Calculated properties

a-SiO2 with 4.1 surface OH sites per nm², band of the Si-O stretch of OH bonded to Si (2 modes per cell) at the reacting site after the step O-H* + Si(nPr)(OMe)3 → O-Si(nPr)(OMe)2* + MeOH, cell area 1.5 nm²; r²SCAN+rVV10 (remark: such values missed their lab check in r2SCAN+rVV10; one small patch, and a learned potential made the glass; the product may have lower forms; less sure, as it couples to atoms that were held); intensity-weighted band center in the harmonic approximation: 963 1/cm; ω_harm (D in place of H): 968 1/cm